r2SCAN+rVV10 run on TiO(SO4) in Pnma, (100) surface finished: surface formation energy = 0.6 J/m²
r2SCAN+rVV10 run on rubidium yttrium selenide RbYSe2 in R-3m, rhombohedral, (0001) surface plane finished: surface formation energy = 0.6 J/m²
DFT (r2SCAN) run on Hg27S26Br(311) in F-43m, cubic finished: surface formation energy = 0.3 J/m²
DFT (r2SCAN) run on calcium tin oxide Ca5Sn3O in I4/mcm, tetragonal, (111) surface plane finished: surface formation energy = 0.7 J/m²
DFT (r2SCAN) run on NbAuAl2 intermetallic in P4/mmm, tetragonal, (001) surface plane finished: surface formation energy = 1.1 J/m²
DFT (r2SCAN) run on thorium niobium oxide ThNb2O7 in C2/m, monoclinic, (100) surface plane finished: surface formation energy = 0.9 J/m²
DFT (r2SCAN) run on Cd2Ge2As3P(001) in C2, monoclinic finished: surface formation energy = 0.7 J/m²
DFT (r2SCAN) run on yttrium silicide Y5Si4 in Cmce, orthorhombic, (010) surface plane finished: surface formation energy = 1.2 J/m²
DFT (r2SCAN) run on VRh intermetallic in Cmmm, orthorhombic, (021) surface plane finished: surface formation energy = 2.6 J/m²
DFT (r2SCAN) run on palladium sulfide Pd6S in P-31c, trigonal, (11-21) surface plane finished: surface formation energy = 1.3 J/m²
DFT (r2SCAN) run on spinel ZnGa2O4 in Fd-3m, (100) surface, another cut (remark: may be polar) finished: surface formation energy = 1.9 J/m²
DFT (r2SCAN) run on iron aluminum silicide FeAlSi in I4mm, tetragonal, (110) surface plane finished: surface formation energy = 1.3 J/m²
DFT (r2SCAN) run on strontium aluminum oxide Sr3Al2O6 in R32, rhombohedral, (01-12) surface plane finished: surface formation energy = 1.2 J/m²
DFT (r2SCAN) run on MgGa2GeN4(010) in Pmn2_1, orthorhombic finished: surface formation energy = 1.8 J/m²
DFT (r2SCAN) run on lanthanum bismuth oxide La4Bi2O9 in P1, triclinic, (1-12) surface plane finished: surface formation energy = 0.6 J/m²
DFT (r2SCAN) run on HfBe5 intermetallic in P6/mmm, hexagonal, (11-21) surface plane finished: surface formation energy = 2.7 J/m²
DFT (r2SCAN) run on Ge15TcTe8Se8(10-1) in P1, triclinic finished: surface formation energy = 0.2 J/m²
DFT (r2SCAN) run on yttrium indium nitride Y4InN3 in P6_3/mmc, hexagonal, (0001) surface plane finished: surface formation energy = 1.5 J/m²
DFT (r2SCAN) run on AgCuZnSiTe4(110) in I-4, tetragonal finished: surface formation energy = 0.5 J/m²
DFT (r2SCAN) run on Sc4Mn4Si7 in I4/mmm, (001) surface finished: surface formation energy = 1.7 J/m²
DFT (r2SCAN) run on Mg7Zn4GeO12(0001) in P3m1, trigonal (remark: perhaps lowered by a distortion) finished: surface formation energy = 1.0 J/m²
DFT (r2SCAN) run on W2Al in P42/mnm, (001) surface finished: surface formation energy = 2.6 J/m²
DFT (r2SCAN) run on Fe4CoAl5 intermetallic in P4/mmm, tetragonal, (103) surface plane finished: surface formation energy = 2.4 J/m²
DFT (r2SCAN) run on Sr8CeZr7O24 in P-1, (201) surface finished: surface formation energy = 1.2 J/m²
DFT (r2SCAN) run on B16BiAs8P7(001) in I-4, tetragonal (remark: may be polar) finished: surface formation energy = 1.4 J/m²
r2SCAN+rVV10 run on CuZnAuSnSe4(211) in I-4, tetragonal finished: surface formation energy = 0.5 J/m²
r2SCAN+rVV10 run on Cu16Hg8AuSi7Te24S8(01-1) in P1, triclinic finished: surface formation energy = 0.5 J/m²
DFT (r2SCAN) run on YNiAg in Cmcm, (010) surface, no spin finished: surface formation energy = 1.3 J/m²
DFT (r2SCAN) run on GdFe4Al8 intermetallic in I4/mmm, tetragonal, (111) surface plane finished: surface formation energy = 1.8 J/m²
DFT (r2SCAN) run on CsCl-type LaTl(221) finished: surface formation energy = 0.8 J/m²
DFT (r2SCAN) run on Y3Co2Ga9 intermetallic in Immm, orthorhombic, (011) surface plane finished: surface formation energy = 1.3 J/m²
DFT (r2SCAN) run on SiTeS(10-1) in C2/m, monoclinic finished: surface formation energy = 0.0 J/m²